First-principles data

formula & symmetry & theory & remark & result \\
\hline
YCo2GeAs & Fmm2 & GGA-PBEsol & - & volume per atom 15 Å3/atom \\
ordered InPSTe2.5Se0.5 & P1, #1 & r²SCAN & doubtful & static relative permittivity 13 \\
KInO2 & P-3m1, #164 & rMGGAC & - & CBM effective mass 0.35 m_e \\
Ti2NbSb & P4/mmm, #123 & GGA-PBEsol & - & intrinsic resistivity at 300 K 26 μΩ cm \\